Calculated properties

Nb4GeC2Sb [P-6m2] / r2SCAN+SOC / density of states N(E) averaged over approximately E_F ± 0.2 eV: 0.500 states/eV per atom
IrGe4 [Ccce], (001) surface, 8.5 Å film / HSEsol / calculated VBM–CBM gap: 0.00 eV
Zn3Se2Te(100) surface [I-4m2], slab thickness = 4.1 Å / HSE06 / E_surf: 0.24 J m-2
Hf4Zr2C3N3 [Pmm2] / mBEEF / density of states N(E) averaged over approximately E_F ± 0.4 eV: 0.238 states/eV per atom